Calculated properties

formula  space group  theory  volume [Å³/atom]
Ba2EuSb2  P-3m1  GGA-PBEsol  39.9